DFT results

[DFT-PBEsol] CuLa₂LiO₂S₂ (space group P4̄m2, No. 115): harmonic average of the effective mass of holes over crystal directions = 0.721 m0, Hill shear modulus = 46.05 GPa, E_VRH = 116.5 GPa, elastic stiffness constant C11 = 174.9 GPa, elastic stiffness constant C12 = 42.78 GPa
[DFT (r2SCAN)] NiCo₃Rh₂ (space group C2/m, No. 12), +1% [001] uniaxial strain: total magnetic moment per atom = 1.39 μB per atom